[CCSD(T)//ωB97X-D3(BJ)] the gas-phase ion-pair formation e⁻ + CH3Br → CH2Br⁺ + H⁻ + e⁻ (remark: not checked against measurements): thermodynamic energy threshold E_thr at 0 K = 12.10 eV
[ωB97M-V//PBE0-D3(BJ)] the gas-phase reaction SiHEt3 → SiHEt2 + Et: reaction enthalpy for bond cleavage at 298 K = 370.5 kJ mol⁻¹, Gibbs free energy of reaction at 298 K and 1 bar = 310 kJ mol⁻¹, Gibbs free energy of reaction at 500 K and 1 bar = 268 kJ mol⁻¹, Gibbs free energy of reaction at 700 K and 1 bar = 227 kJ mol⁻¹
[r²SCAN-D4/SMD//B3LYP-D4 with no outer waters] aqueous conversion of [Y(C6H4O2)(H2O)7]⁺ (capped square antiprismatic, singlet, ligand bound by 2 phenolic O) to [Y(C6H4O2)(H2O)5]⁺ (pentagonal bipyramidal, singlet, ligand bound by 2 phenolic O), balanced by liquid water; ligand, in any protonation state: catecholate (remark: not checked against measurements): ΔG°(25 °C) = -8.1 kJ mol⁻¹
[BEEF-vdW on rev-vdW-DF2 geometries] bare wurtzite ZnO(10-10), ordered monolayer of the phosphonic acid C12H27O3P (R-PO(OH)2 → RPO3H* + H*, R = dodecyl, H* on a surface anion), packing density 2.98 molecules/nm², 1 per supercell (remark: this kind of calculation missed its lab check; such changes were mostly too negative; protons moved, so the layer isn't quite the equation's product): work function shift relative to the uncoated surface, from the vacuum potential step in the absence of band bending = 0.36 eV
[scalar-relativistic ωB97M-V] isolated neutral He–Be atom pair, lowest electronic state found, relative to the separated-atom limit (remark: not checked against measurements): energy relative to the separated atoms at R = 1.2 Å = 2.650 eV, energy relative to the separated atoms at R = 1.3 Å = 2.142 eV, energy relative to the separated atoms at R = 1.4 Å = 1.760 eV, energy relative to the separated atoms at R = 1.5 Å = 1.452 eV, energy relative to the separated atoms at R = 1.6 Å = 1.194 eV, energy relative to the separated atoms at R = 1.8 Å = 0.789 eV
[optB88-vdW//rev-vdW-DF2] Al2Cu(111) slab [I4/mcm], outer planes as cut: Al/Cu2/Al/Al2 at depths of 0.0/0.2/0.4/1.0 Å, axes: 6.0 × 6.0 × 4.9 Å (remark: not checked against measurements): work function φ = 4.36 eV
[non-spin-polarized r²SCAN+rVV10//rev-vdW-DF2] the reaction CH2N* → HCN* + H* on Ru(0001) (remark: the same calculation in rev-vdW-DF2 missed its lab check; these minima needn't be the lowest): forward energy barrier measured from the nearest reactant-side minimum along the reaction path = 0.670 eV, reverse activation barrier from the local minimum immediately after the transition state = 0.715 eV
[r²SCAN with half a core hole] amorphous In2O3, O atom (neighbours In at 2.08 Å (which has 5 O), In at 2.28 Å (6 O), In at 2.32 Å (6 O), In at 2.52 Å (6 O)), defect-free quenched configuration #2, spectral broadening 1 eV, measured ZnO peak used as the energy calibration standard (remark: such values missed their lab check; a learned potential made the glass): onset energy of the oxygen K-edge NEXAFS spectrum at the 0.25 Mb level = 530.81 eV, absorption-weighted mean photon energy ⟨E⟩ at the O K edge from 528 to 548 eV = 537.75 eV, position of the 1st of 4 absorption peaks at the O K edge = 532.6 eV, O K-edge absorption peak energy (2nd of 4 peaks) = 534.4 eV, photon energy at the 3rd of 4 O K-edge absorption maxima = 536.7 eV, X-ray absorption peak energy Ep (O K edge, 4th of 4 peaks) = 546.9 eV
[rev-vdW-DF2] Al(EtCp)(CH3)2 adsorbed on Al/Ni-terminated NiAl(110) (remark: this method missed its lab check): Ead (negative = bound) = -1.24 eV, formation energy (reference species: Al(s), CH4(g), H2(g)) = 6.96 eV
[PBEsol ΔSCF on HSE06 geometries] model 2 of the polar SiO2/4H-SiC interfaces, O atom (bonded to 2 Si at 1.60 to 1.64 Å with an angle of 129°; 0.8 Å into the amorphous SiO2 from the interface at the Si face (0001) of 4H-SiC) in a stack (remark: atoms' shifts narrowly missed their lab check; one small model of the interface): core-level shift (CLS) of O 1s from its mean binding energy at interior sites of the amorphous SiO2 = -0.84 eV, initial-state contribution to the O 1s core-level shift relative to the mean line inside the amorphous SiO2 = -0.21 eV, O 1s final-state shift vs. the mean BE inside the a-SiO2 layer = -0.63 eV
[r²SCAN+rVV10] bare Cu(111) surface, reaction [C5H4N]* + Ru(EtCp)2 → EtCp* + [C5H4N]Ru(EtCp)* (Ru(EtCp)2 = bis(ethylcyclopentadienyl)ruthenium) at a full inhibitor layer of pyridine (bound by pyridine → C5H4N* + ½ H2; 4.7 per nm²), in-plane cell area 1.48 nm² (remark: not checked against measurements; from a constrained structure, not a true saddle): apparent activation energy relative to the separated reactants = 6.29 eV, reaction barrier from the adsorbed state = 6.92 eV
[PBEsol on r²SCAN geometries] Si on Ru's site in amorphous Ru70Ta30, mean over sites (remark: the same calculation in r2SCAN missed its lab check; a learned potential made the glass; sites were chosen for an easy hop of the host's atom): Ea(vacancy hop) − Ea(Ru self-hop), from barrier difference minus vacancy binding = -0.21 eV
[r²SCAN+rVV10//rev-vdW-DF2] MoF6* + Zn* -> MoF5* + ZnF* on Mo (110) (remark: the same calculation in rev-vdW-DF2 missed its lab check; an adsorbed state has a lower form, perhaps behind a barrier; only an estimate, as no saddle converged; further bonds break past the saddle): energy barrier measured from the isolated adsorbed reactants = 0.71 eV
[rev-vdW-DF2 with HSE06 band edges] zinc-blende Ge0.5Si0.5, Cr on the Si site (CrSi), Δμi = 0 for all elements, relative to the elemental phases (remark: not checked against measurements): E_form (EF at midgap) = 2.13 eV, energetically most favorable charge state, Fermi level halfway between VBM and CBM = 0.00 e
[r²SCAN with semicore states] a-In–Ga–Zn–O with cation ratio In:Ga:Zn = 1:3:2, O atom (bonded to 2 Ga and 1 Zn at 1.82 to 1.94 Å), non-defective cell, melt-quench realization 1 (remark: such values missed their lab check; a learned potential made the glass): ¹⁷O quadrupole coupling C_Q (eQV_zz/h) = 4.39 MHz
[transition-state theory on rev-vdW-DF2//r²SCAN+rVV10] a-HfO2 (6.7 OH/nm²), tetrakis(dimethylamido)hafnium adsorbed on a full inhibitor layer of 1,3-dimethylimidazol-2-ylidene (bound by IMe + H* → C5H9N2*; 0.8 per nm²), 1.19 nm² supercell, gas pressure 10 Pa (remark: not checked against measurements; crowded by its periodic images; one patch of a glass that a learned potential made; with estimated vibrations): log10 of the equilibrium fractional coverage of the molecular (non-dissociated) precursor state at 250 °C, ignoring its reactions = -6.4
[DD-r²SCAN] MgO, Mg vacancy (VMg), lowest-energy configuration for each charge state (remark: not checked against measurements): (-2/-1) charge transition level above the VBM = 2.18 eV, ∂(ε(-1/-2) − E_VBM)/∂P = 9 meV/GPa, d(EC − ET)/dp, -1/-2 level = 56 meV/GPa
[r²SCAN+rVV10] ferroelectric Pca2_1 Hf0.5Zr0.5O2(001) film sandwiched between W(110) electrodes under short-circuit conditions, 8 cation planes thick, ordered alloy, bcc W strained to fit the film, abrupt single-domain model, polarization counted from cubic fluorite, with 1/2 O added and 1/2 H added for each outermost cation at its top interface, polarized toward the top interface, planes counted from the interface that the polarization points away from (remark: not checked against measurements): mean cation Bader charge q_Bader in cation plane 1 = 2.44 e, mean cation Bader charge q_Bader in cation plane 2 = 2.67 e, mean cation Bader charge q_Bader in cation plane 3 = 2.67 e, mean cation Bader charge q_Bader in cation plane 4 = 2.67 e, mean cation Bader charge q_Bader in cation plane 5 = 2.67 e, mean cation Bader charge q_Bader in cation plane 6 = 2.67 e
[hybrid DFT (HSE06)] m-HfO2(001) on a-SiO2, O atom (bonded to 3 Hf at 2.04 to 2.14 Å; 6.0 Å into the monoclinic HfO2 from the interface) in a stack (remark: one small model of the interface): O IAO charge (ground state) = -0.76 e
[LAK] Hg2K [Imma], r²SCAN geometry, a < b < c setting: areal ballistic conductance for transport normal to the (001) plane = 0.377 ×10¹⁵ S/m², areal ballistic conductance for transport normal to the (100) plane = 0.410 ×10¹⁵ S/m², areal ballistic conductance for transport normal to the (010) plane = 0.452 ×10¹⁵ S/m², areal ballistic conductance for transport normal to the (110) plane = 0.424 ×10¹⁵ S/m², areal ballistic conductance for transport normal to the (101) plane = 0.394 ×10¹⁵ S/m², areal ballistic conductance for transport normal to the (011) plane = 0.401 ×10¹⁵ S/m²
[RPBE + defect scattering theory] Si2Ta [P6222], Cu on the Si site (CuSi) (remark: not checked against measurements): direction-averaged residual resistivity per atomic percent in the dilute limit = 28.4 μΩ cm per at.%
[RPBE//rev-vdW-DF2] the reaction cyclo[CH(SiH)CHCHCHCH]* → (Cp)* + SiH* on Si-terminated PtSi(011) (axes b < a < c): Ea from the adsorbed reactant = 0.73 eV
[PBEsol on r²SCAN+rVV10 geometries] freestanding HfO2 membrane with (101) faces and 6 cation layers, derived from the tetragonal P42/nmc polymorph, indexed on a 3.6 × 3.6 × 5.2 Å cell, 1×2 cell, bare, doped with 2 Y for Hf and 1 O vacancy per 89 Å² cell, dopants in the second cation layer (remark: the same calculation in r2SCAN+rVV10 missed its lab check; the doped film is only metastable; the doped film is only metastable with the dopants in the middle): energy change on moving Y from the middle of the film to this layer (negative if favorable) = -0.530 eV per Y
[HISS] substitutional chlorine impurity (Cl_O) in amorphous In-Ga-Zn-O of composition In:Ga:Zn = 2:1:1, fourfold oxygen site, In–O bonds of 2.10, 2.17, 2.19 and 2.38 Å before substitution, εF at the CBM, ½Cl2 and ½O2 as references (remark: a learned potential made the glass; not checked against measurements; one site in one model): defect formation energy E^f[X^q] for q = +1 = 2.34 eV, defect formation energy E^f[X^q] for q = -1 = 2.02 eV
[r²SCAN+rVV10] CaHfO3 perovskite, P21/m phase, (001) film, biaxial strain of -2% (remark: not checked against measurements): strain energy with respect to the stress-free structure = 57.6 meV per formula unit, mean in-plane stress (positive for tension) = -7.5 GPa
[r²SCAN+rVV10//rev-vdW-DF2] dissociation of adsorbed RhCl(CO)2 into adsorbed Rh(CO)2 and Cl on CO-precovered Rh(111) (7.9 CO per nm²), slab cell with a surface area of 1.01 nm² (remark: the same calculation in rev-vdW-DF2 missed its lab check on clean surfaces' barriers; the barrier may be too high, as the path starts above the reactants' lowest state; the layer rearranges into a higher form than its reference, and a lower one may exist; any barrier to entering the layer is left out; the slab's lower magnetic state isn't used): transition-state energy relative to the gas-phase reactant = -2.31 eV
[r²SCAN + Landauer transport] the rock-salt TiC(001) / fcc Rh(111) junction, listed from the bottom up, matched at 10:15 surface cells, strained by up to 1%, each crystal's close-packed rows turned from the last one's by 4° (remark: this method missed its lab check on sharp joins of pure metals; an idealized interface; it has moments that may be an artifact): resistance-area product = 3.50 fΩ m², average interface reflection coefficient for electrons coming from the TiC below = 38.9 %, mean electron reflectance for downward incidence from the upper Rh = 91.6 %, area-normalized Landauer conductance = 0.1863 ×10¹⁵ S/m²
[r²SCAN + SOC] LuNiAl2 [Cmcm], r2SCAN structure, axes a < c < b: areal ballistic conductance for transport normal to the (001) plane = 0.321 ×10¹⁵ S/m², areal ballistic conductance for transport normal to the (100) plane = 0.551 ×10¹⁵ S/m², areal ballistic conductance for transport normal to the (010) plane = 0.372 ×10¹⁵ S/m², areal ballistic conductance for transport normal to the (110) plane = 0.545 ×10¹⁵ S/m², areal ballistic conductance for transport normal to the (101) plane = 0.504 ×10¹⁵ S/m², areal ballistic conductance for transport normal to the (011) plane = 0.379 ×10¹⁵ S/m²
[HSE06 on r²SCAN geometries] amorphous In-Ga-Zn oxide (In:Ga:Zn = 2:1:2), O atom (bonded to 1 In, 1 Ga and 2 Zn; 2.77 Å from the defect) at an O vacancy holding one H (charge +1; as H on metal; the missing O was bonded to 1 In, 1 Ga and 1 Zn; nearest metals Ga at 1.6 Å, Zn at 2.0 Å, In at 2.4 Å, Zn at 3.5 Å and Zn at 3.7 Å) (remark: such values missed their lab check; a learned potential made the glass): ¹⁷O quadrupole coupling C_Q (eQV_zz/h) = 1.88 MHz
[r²SCAN+rVV10] monoclinic ZrO2, space group P21/c, with Y on 6.25% and Ta on 6.25% of cation sites, in-plane lattice fixed to the polar phase's (001) plane at -2% biaxial strain, most stable orientation of this phase, one Zr28Y2Ta2O64 special quasirandom structure: average QTAIM atomic charge of Y = 2.23 e, average QTAIM atomic charge of Zr = 2.68 e, average QTAIM atomic charge of Ta = 3.03 e, average QTAIM atomic charge of O = -1.33 e
[LAK ΔSCF on r²SCAN geometries] amorphous gallium zinc oxide with an atomic Ga:Zn ratio of 1:2, Zn atom (with a share of the trapped electrons; neighbours O at 2.07, 2.07 and 2.15 Å; nearest metal Ga at 2.39 Å; 3.21 Å from the defect) at an O vacancy holding one H (charge -1; as H on metal; the missing O was bonded to 2 Ga and 2 Zn; nearest metals Ga at 1.8 Å, Zn at 2.6 Å, Zn at 2.8 Å, Zn at 3.3 Å and Zn at 3.4 Å) (remark: not checked against measurements; a learned potential made the glass; metals trap two of the electrons, and in HSE06 such forms are almost never as stable as charge +1; includes a lasting rearrangement of the glass; without the cell's charged background, about 0.2 eV higher per unit of positive charge): Zn 2p core-level shift (CLS) from the mean Zn binding energy in the pristine film = -0.32 eV
[BEEF-vdW on rev-vdW-DF2 geometries] bare monoclinic WO3(001) substrate, ordered monolayer of the sulfonic acid C6H6O3S (R-SO3H → RSO3* + H*, R = phenyl, H* on a surface anion), packing density 3.69 molecules/nm², 2 per supercell (remark: this kind of calculation missed its lab check; such changes were mostly too negative; protons moved, so the layer isn't quite the equation's product): work function shift relative to the uncoated surface, from the vacuum potential step in the absence of band bending = -2.56 eV